Computed values

| formula | symmetry | case | theory | result |
|---|---|---|---|---|
| CaPbSn₂S₄ | P2/m | - | hybrid DFT (HSE06) | calculated bandgap energy 0.4 eV |
| In₃Ga₃Sn | R3̄ | - | DFT (r2SCAN) | bare Drude plasma energy 6.30 eV; smallest principal Drude plasma energy ħω_p 5.49 eV; lowest plasmon energy 12.27 eV; −ε_1/ε_2 at 633 nm 1.7; solar absorptance of an opaque sample 14 %; T_lum (film thickness 10 nm) 11 % |
| FrMnVF₆ | Imma | - | hybrid DFT (HSE06) | magnitude of the largest Mn magnetic moment within atomic spheres 4.22 μ_B; magnitude of the largest V magnetic moment within atomic spheres 1.53 μ_B |
| Sc₅Ti | Cmmm | - | DFT (r2SCAN) | CIE 1976 lightness 73; colour parameter a* -2; CIE b* 0.00; CIE 1976 a,b chroma 2 |
| Hf₂MnZn | P4/mmm | - | DFT (r2SCAN) | mean interband ε″ (800–2500 nm) 16 |
| NiFe(BO₃)₂ | R3̄ | - | r²SCAN+U | average atomic basin volume of nickel from Bader analysis 8.1 Å³; average atomic basin volume of iron from Bader analysis 7.3 Å³; average atomic basin volume of boron from Bader analysis 1.4 Å³; average atomic basin volume of oxygen from Bader analysis 11.6 Å³ |
| La3Pd2Sn2 | Pbcm | - | DFT (r2SCAN) | mean net atomic charge of La from Bader analysis 1.33 e; mean net atomic charge of Pd from Bader analysis -1.05 e; mean net atomic charge of Sn from Bader analysis -0.95 e |
| Sr2AuGa3 | P-6m2 | - | DFT (r2SCAN) | DOS at E_F 0.63 per eV per atom |
| C26H36B10O8 | P-1 | - | r²SCAN+rVV10 | splitting of the top two valence bands 0.18 eV |
| BaMnAgAs2 | I-4m2 | - | DFT (r2SCAN) | imaginary part of the interband dielectric function at 0.5 eV 15; imaginary part of the interband dielectric function at 0.75 eV 16; imaginary part of the interband dielectric function at 1 eV 11; imaginary part of the interband dielectric function at 1.25 eV 6.2; imaginary part of the interband dielectric function at 1.5 eV 5.1; imaginary part of the interband dielectric function at 2 eV 5.5 |
| TiTaMnCo | F-43m | - | DFT (r2SCAN) | mean net atomic charge of Ti from Bader analysis 1.33 e; mean net atomic charge of Ta from Bader analysis 0.66 e; mean net atomic charge of Mn from Bader analysis -0.95 e; mean net atomic charge of Co from Bader analysis -1.04 e |
| Sb₅Se₅S₂ | C2/m | 121Sb Mössbauer spectroscopy | r²SCAN+rVV10 | average isomer shift relative to InSb -6.69 mm/s |